Computed values

MgNiZn [Imma] / PET-OMat-S (machine-learned potential) / lowest ω_opt(Γ) (< 0 if imaginary): 90.71 cm⁻¹
InGa3P3As [Amm2], +0.5% uniaxial strain along [001] / MS-B86bl (remark: doubtful: the cell may not be fully relaxed) / cell volume per atom: 22.7 Å³ per atom